crystal  space group  theory  remark  calculated smallest direct gap [eV]
PbSiP2  I-42d  DFT-r2SCAN  doubtful: the gap is so narrow that the bands may be crossed or inverted  0.519